DFT results

When vacancy-ordered double perovskite potassium hexachlorotitanate is calculated with evGW0, the calculated band gap is 5.35 eV. When Bi1 Cl1 Hg1 O2 (space group C2/c, No. 15) is calculated with HSE06 hybrid DFT, the calculated least direct gap is 3.22 eV. When a (001)-oriented surface of NaHf4Rh3Au2 intermetallic (space group P4/mmm, No. 123) is calculated with r2SCAN meta-GGA, the surface energy is 0.62 J/m². We ran our DFT code (PBEsol) on Si: silicon with 2 Si removed, in charge state −1, structure b17c96 and found that its energy from the start is -0.84 eV. When HfO2: polar orthorhombic HfO2 with 1 N, 1 Y and 1 H added, and 1 Hf and 1 O removed, in charge state −1, structure 5e8406 is calculated with our DFT code (PBEsol), the energy from the start is -1.01 eV. When O3-NaScO2 (space group R-3m, No. 166) is calculated with mBJ, the calculated excess of the least direct gap over the band gap in mBJ is 0.49 eV. When dolomite-type BaTi(BO3)2 (space group R-3) is calculated with r2SCAN+rVV10, the electron effective mass is 2.50 electron masses. When lead in silver at −1.5 GPa and 500 °C is calculated with DFT (PBEsol) (remark: positive pressure is hydrostatic tension), the exchange barrier is 0.341 eV and the attempt frequency is 1.63 THz. When the radium yttrium sulfide RaYS2 (space group R-3m, No. 166) is calculated with r2SCAN meta-GGA, the formation energy is -2.21 eV per atom. When H–Ge4–CN compressed by 1.5% and charged with 19×10¹² excess electrons per cm² is calculated with Quantum ESPRESSO (PBE, charged gate), the Stark shift of the gap is -58 meV and the capacitance-equivalent thickness is 1.63 nm. We ran r2SCAN+rVV10 on Br1 Cd1 Cl1 (space group P21/c, No. 14) and found that its magnetic moment is 0.00 μB per atom. When GdCoGe (space group Pnma) is calculated with r2SCAN meta-GGA, the largest atomic moment is 7.06 μB, the magnetisation is 0.00 T and the size of the spin polarisation at Fermi level is 0.0 %. We ran DFT (PBE) on LaYCoRu3 (space group P-3m1) (no spin) and found that its volume is 17.9 Å³ per atom. We ran r2SCAN+rVV10 on I3 Te1 Tl5 (space group P1, No. 1) and found that its volume is 39.1 Å³ per atom. We ran r2SCAN+rVV10 on AlSbO4 (space group R32) (remark: or more) and found that its hole mass in the heaviest direction is 50 mₑ. We ran r2SCAN meta-GGA on NiPtSn2 (space group Pnnm) and found that its density is 10.86 g/cm³, its energy above competing phases is 16 meV/atom, its cohesive energy is 4.63 eV/atom and its states at Fermi level is 0.40 per eV per atom.